DFT-PBEsol gives yttrium-doped HfO2 in the polar Pca2_1 phase, Y on 18.8% of cation sites with compensating V_O on 4.69% of O sites (zero external stress, one Hf26Y6O61 SQS supercell, one domain, index 1 for the long axis and 3 for the polar axis, pointing along P relative to fluorite) (remark: not checked against measurements; the polar phase is strongly distorted) a piezoelectric constant e33 of 0.11 C/m², a piezoelectric constant e31 of 1.14 C/m², a piezoelectric constant e32 of 0.28 C/m², a piezoelectric constant e15 of 0.33 C/m² and a piezoelectric constant e24 of 0.71 C/m². DFT-HSE06 gives (Li, Si)-codoped w-GaN with Li on 4.17% and Si on 8.33% of cation sites (unstressed single-domain crystal, disorder represented by a single Ga42Si4Li2N48 quasirandom cell) (remark: not checked against measurements) a piezoelectric constant e33 of 0.79 C/m², a piezoelectric constant e31 of -0.40 C/m², a piezoelectric constant e15 of -0.28 C/m² and a piezoelectric constant e31,f of a clamped film of -0.59 C/m².